Computed values

Compound & System & Method & Effective number of nearest neighbors of Er & Mean bond length of erbium atoms [Å] & Effective number of nearest neighbors of Hf & Mean bond length of hafnium atoms [Å] & Effective number of nearest neighbors of O & Mean bond length of oxygen atoms [Å] \\
\hline
polar orthorhombic (Pca21) HfO2 with Er on 6.25% of the cation sites and compensating vacancies on 1.56% of the O sites & clamped to the polar phase's (111) plane at +2% biaxial strain, in its own lowest orientation, one quasi-random Hf30Er2O63 cell & r²SCAN+rVV10 & 6.3 & 2.262 & 6.6 & 2.138 & 3.4 & 2.143 \\